Task: estimate the DFT-r2SCAN result for Ti4TaFe (space group No. 12).
Answer: average Ti Bader charge 0.78 e, average Ta Bader charge -1.09 e and average Fe Bader charge -2.02 e

Q: What does DFT-r2SCAN give for Fe3Ir8 (space group No. 12)?
A: The average Fe Bader charge is 0.82 e and the average Ir Bader charge is -0.31 e.

Task: estimate the r²SCAN+rVV10 result for C10H14CoN8O2 (space group No. 12).
Answer: average Co Bader charge 1.47 e, average C Bader charge 1.13 e, average O Bader charge -1.24 e, average N Bader charge -1.40 e and average H Bader charge 0.07 e

Q: What does r²SCAN+U give for Sr4NiRe2O12 (space group No. 166)?
A: The average Sr Bader charge is 1.67 e, the average Ni Bader charge is 1.40 e, the average Re Bader charge is 3.09 e and the average O Bader charge is -1.19 e.

Q: What does r²SCAN+rVV10 give for Y(NH3)5(BH4)3 (space group No. 173)?
A: The average N Bader charge is -1.22 e, the average H Bader charge is -0.06 e, the average Y Bader charge is 2.26 e and the average B Bader charge is 1.81 e.

Task: estimate the DFT-r2SCAN result for TmCoIn5 (space group P4/mmm).
Answer: average Tm Bader charge 1.39 e, average Co Bader charge -0.49 e and average In Bader charge -0.18 e

Task: estimate the DFT-r2SCAN result for ordered YAs0.2P0.8 (space group No. 71).
Answer: average Y Bader charge 1.86 e, average As Bader charge -1.80 e and average P Bader charge -1.87 e

Q: What does DFT-r2SCAN give for Ca2ZnIn (space group No. 123)?
A: The average Ca Bader charge is 1.30 e, the average Zn Bader charge is -1.27 e and the average In Bader charge is -1.33 e.

Q: What does DFT-r2SCAN give for Zr6MnSe2 (space group P-62m)?
A: The average Zr Bader charge is 0.83 e, the average Mn Bader charge is -1.74 e and the average Se Bader charge is -1.63 e.

Task: estimate the DFT-r2SCAN result for monoclinic SmNbO4.
Answer: average Sm Bader charge 2.28 e, average Nb Bader charge 2.79 e and average O Bader charge -1.27 e

Q: What does DFT-r2SCAN give for SrBiNpO6 (space group No. 163)?
A: The average Sr Bader charge is 1.70 e, the average Bi Bader charge is 2.00 e, the average Np Bader charge is 2.88 e and the average O Bader charge is -1.10 e.

Q: What does DFT-r2SCAN give for LaMgMnSi2 (space group No. 119)?
A: The average La Bader charge is 1.42 e, the average Mg Bader charge is 1.55 e, the average Mn Bader charge is 0.24 e and the average Si Bader charge is -1.61 e.

Q: What does r²SCAN+U+rVV10 give for LiTlMn2Cl6 (space group No. 15)?
A: The average Li Bader charge is 0.90 e, the average Tl Bader charge is 0.76 e, the average Mn Bader charge is 1.43 e and the average Cl Bader charge is -0.75 e.

Task: estimate the DFT-r2SCAN result for ordered In0.6Ga0.4 (space group No. 127).
Answer: average In Bader charge 0.16 e and average Ga Bader charge -0.24 e

Q: What does r²SCAN+rVV10 give for C7H13ClN2O (space group No. 2)?
A: The average C Bader charge is 0.19 e, the average H Bader charge is 0.15 e, the average O Bader charge is -0.81 e, the average N Bader charge is -0.88 e and the average Cl Bader charge is -0.75 e.

Q: What does DFT-r2SCAN give for Pd3Cu3In2 (space group Pmmm)?
A: The average Pd Bader charge is -0.47 e, the average Cu Bader charge is 0.04 e and the average In Bader charge is 0.65 e.

Task: estimate the r²SCAN+U result for NaMgPuCl6 (space group No. 163).
Answer: average Na Bader charge 0.90 e, average Mg Bader charge 1.74 e, average Pu Bader charge 2.08 e and average Cl Bader charge -0.79 e

Task: estimate the r²SCAN+rVV10 result for In2ZrS3 (space group P21/m).
Answer: average In Bader charge 0.66 e, average Zr Bader charge 2.16 e and average S Bader charge -1.16 e

Task: estimate the DFT-r2SCAN result for KNaAl2O(AsO4)2 (space group No. 62).
Answer: average K Bader charge 0.89 e, average Na Bader charge 0.91 e, average Al Bader charge 2.60 e, average As Bader charge 2.83 e and average O Bader charge -1.41 e

Q: What does DFT-r2SCAN give for Zr4WC5 (space group No. 166)?
A: The average Zr Bader charge is 2.00 e, the average W Bader charge is 1.66 e and the average C Bader charge is -1.93 e.

Task: estimate the r²SCAN+U result for Sm2Cu(SO4)2(TeO3)2 (space group No. 2).
Answer: average Sm Bader charge 2.33 e, average Cu Bader charge 1.27 e, average Te Bader charge 2.43 e, average S Bader charge 4.08 e and average O Bader charge -1.35 e

Q: What does DFT-r2SCAN give for ordered Sr0.5Ca0.5Ag2In (space group No. 166)?
A: The average Sr Bader charge is 1.39 e, the average Ca Bader charge is 1.39 e, the average Ag Bader charge is -0.66 e and the average In Bader charge is -0.07 e.

Q: What does DFT-r2SCAN give for KCuF6 (space group No. 12)?
A: The average K Bader charge is 0.93 e, the average Cu Bader charge is 1.91 e and the average F Bader charge is -0.47 e.

Q: What does r²SCAN+rVV10 give for HgS (space group No. 31)?
A: The average Hg Bader charge is 0.59 e and the average S Bader charge is -0.59 e.